DFT results

With GGA-PBEsol, we obtain for Sn2GeSi (Pmm2) an energy of formation of 0.11 eV per atom.
With PET-OMat-S (machine-learned potential), we obtain for ZnZr2N (R-3m) an energy of formation of -1.03 eV per atom.
With RPA@r²SCAN, we obtain for CsKSe (F-43m) an energy of formation of -1.25 eV per atom.
Calculations on BSi2P (I-42d) with HSE (remark: doubtful: it includes the strain energy of another functional's geometry) yield an energy of formation of -0.20 eV per atom.
With r²SCAN-L, we obtain for NbRh2Cu (Fm-3m) an energy of formation of -0.37 eV per atom.
Calculations on PtAg (P-3m1) with r²SCAN+SOC yield an energy of formation of 0.00 eV per atom.
Calculations on MgHfAu4Zn2 (P4/mmm) with GGA-PBEsol yield an energy of formation of -0.42 eV per atom.
Calculations on ZnHfN2 (R-3m) with DFT-LDA yield an energy of formation of -1.44 eV per atom.
Calculations on Ba2Li3Ge (R-3m) with GGA-PBEsol yield an energy of formation of -0.15 eV per atom.
Calculations on Tl2SBr5Cl (I4mm) with LAK yield an energy of formation of -0.65 eV per atom.
With GGA-PBEsol, we obtain for BaFe2Se4 (I4/m) (remark: not the ground state) an energy of formation of -0.74 eV per atom.
With SCAN, we obtain for ordered Sr0.5Ca0.5Cd (Amm2) (remark: doubtful: it includes the strain energy of another functional's geometry) an energy of formation of -0.37 eV per atom.
Calculations on HfMo3Ga2C2 (P3m1) with r²SCAN+SOC yield an energy of formation of -0.34 eV per atom.
With DFT-LDA, we obtain for Sc2CuIn (P4/mmm) (remark: doubtful: it includes the strain energy of another functional's geometry) an energy of formation of -0.40 eV per atom.
Calculations on ScInN2 (Cm) with HSE yield an energy of formation of -0.87 eV per atom.
Calculations on W2V3C5 (P-6m2) with GGA-PBEsol yield an energy of formation of -0.19 eV per atom.